Simulation summary

With DFT-r2SCAN, we obtain for YRh₃Al₂ in P6/mmm, #191 a ρλ along the c-axis of 5.819 10⁻¹⁶ Ω m². With DFT-HSE06, we obtain for Zr₃TaC₂N₂ in R-3m, #166 (+3% biaxial strain parallel to (0001), zero out-of-plane strain) a computed band gap E_g of 0.00 eV. Calculations on Be₂TeSe in Cmmm, #65 with GW (G0W0 from HSE06) yield a computed band gap E_g of 3.68 eV. With optB88-vdW, we obtain for Ti3VAl2C2 in P3m1 (remark: doubtful: the average over energy may be far from the value at the Fermi level itself, and can even change the other way) an average DOS within approximately ±0.2 eV of the Fermi level of 0.444 states/eV per atom.